Sn2Ge5 (space group P1), v_Sn^{0} (site 2 of 4), supercell of 28 atoms | DFT (PBEsol) | DOS near EF (about ±0.4 eV): 0.297 states/eV per atom
Hf3TiSe6Te2 (space group P2/m), Ti_Te^{0}, supercell of 24 atoms | rVV10 | DOS near EF (about ±0.4 eV): 0.567 states/eV per atom
TaWMoSi6 (space group I4mm), neutral Ta-on-W antisite, 36-atom cell | r2SCAN-L | DOS near EF (about ±0.4 eV): 0.219 states/eV per atom
Ca5Au2Sn (space group Fmmm), Zn substituting for Au, 1 in 8 | HSEsol | DOS near EF (about ±0.4 eV): 0.454 states/eV per atom
Nb8Ge (space group Fmmm), v_Nb^{0} (next to 2 Ge and 12 Nb), supercell of 36 atoms | DFT (r2SCAN) | DOS near EF (about ±0.4 eV): 0.929 states/eV per atom
CaY2Al9 (space group R-3m), neutral Y-on-Ca antisite, 48-atom cell | optB88-vdW | DOS near EF (about ±0.4 eV): 0.474 states/eV per atom
Nb4AlC2P (space group P-6m2), Si_Al, substitution level 1/4 | r2SCAN+D3(BJ)-ATM | DOS near EF (about ±0.4 eV): 0.366 states/eV per atom
Hf8C4N (space group R-3m), Si substituting for C (site 1 of 2), 1 in 8 | vdW-DF3-opt1 | DOS near EF (about ±0.4 eV): 0.383 states/eV per atom
Zr4CoGa (space group P4/mcc), neutral Ga-on-Co antisite, 24-atom cell | HSE03 | DOS near EF (about ±0.4 eV): 0.989 states/eV per atom
RhZnSn (space group F-43m), Al_Zn, substitution level 1/8 | HSE12s | DOS near EF (about ±0.4 eV): 0.379 states/eV per atom
V4In2CN (space group P-3m1), Si_C, substitution level 1/4 | DFT (r2SCAN) | DOS near EF (about ±0.4 eV): 0.733 states/eV per atom
Sc3Rh7P4 (space group C2/m), v_P^{0} (5-fold site), supercell of 28 atoms | hybrid DFT (HSE06) | DOS near EF (about ±0.4 eV): 0.335 states/eV per atom
TiPdGe (space group P-62m) | hybrid DFT (HSE06) | DOS near EF (about ±0.4 eV): 0.348 states/eV per atom
Fe4Pt5Ni4 (space group I4/m) | DFT (r2SCAN) | DOS near EF (about ±0.4 eV): 0.657 states/eV per atom | degree of spin polarisation around EF: -57.22 % | largest local spin magnetic moment μ_spin: 3.343 μB
CaAgAl6 (space group P4/mmm), Ga_Al (4-fold site), substitution level 1/24 | DFT (LDA) | DOS near EF (about ±0.4 eV): 0.274 states/eV per atom
Y3Pt2Zn9 (space group C2/m), v_Y^{0} (next to 4 Pt and 12 Zn), supercell of 28 atoms | vdW-DF | DOS near EF (about ±0.4 eV): 0.488 states/eV per atom